K2HgGeTe4 (space group I-42m), (312) surface by r2SCAN meta-GGA => surface energy 0.27 J/m²
triclinic As2 Ca1 P1 (space group P-1), temperature: 300 by r²SCAN+rVV10 => four-phonon contribution to the total scattering rate of heat-carrying phonons at 300 K (BTE, r2SCAN) 11.1 %, phonon mean free path at 50% cumulative lattice thermal conductivity at 300 K (BTE, r2SCAN) 14.3 nm
ThCr2Si2-type SrPd2Sb2 by r2SCAN meta-GGA => ρ_calc 7.59 g cm⁻³, energy relative to competing phases 13 meV per atom, cohesive energy per atom 3.82 eV/atom, density of states at the Fermi level 0.36 per eV per atom
monoclinic Cu2 Hg1 S1 Se3 Si1 (space group Cm), temperature: 300 by HSE06 hybrid DFT => BTE-calculated κ_latt in the direction of easiest heat flow at 300 K (DFT-HSE06) 1.56 W/m·K, isotropic average of κl at 300 K in the absence of isotopic disorder (HSE06 Boltzmann transport calculation) 1.46 W/m·K, fractional four-phonon scattering rate Γ4/Γ_tot of heat-carrying phonons at 300 K from the HSE06 Boltzmann transport equation (BTE) 22.8 %, MFP below which phonons contribute 50% of κ_lat at 300 K (HSE06, BTE) 83.0 nm, aa component of the lattice thermal conductivity tensor at 300 K (phonon Boltzmann equation, DFT-HSE06) 1.56 W/m·K, b-axis lattice thermal conductivity at 300 K (HSE06, phonon BTE) 1.52 W/m·K
monoclinic Ba1 Se2 Te1 (space group Pm) by r2SCAN meta-GGA => calculated energy gap 0.00 eV
trigonal Co1 F1 Li2 O2 (space group P-3m1) by r²SCAN+U => cell volume per atom 7.9 Å³/atom
triclinic F4 N1 O3 Rb1 Te1 (space group P-1) by HSE06, of the electrons alone, at long wavelengths => birefringence Δn 0.110, index of refraction (n) 1.464
tetragonal O4 Pb2 Ti1 (space group P42/mbc) by r2SCAN meta-GGA => ε_inf 5.80, min ω_opt(Γ) -86 cm-1, highest zone-centre phonon wavenumber with the longitudinal-optical (LO) correction 656 cm-1